Computed values

| compound | case | theory | remark | effective formation energy, measured from the perfectly stoichiometric bulk crystal at 300 °C [eV] |
|---|---|---|---|---|
| Al vacancy on Ca-terminated I4/mmm Al4Ca(001) | ideal cut, lowest-energy termination | RPBE | not checked against measurements; uses lower magnetic states in which it wasn't relaxed; this ideal face wouldn't be stable in equilibrium | 1.01 |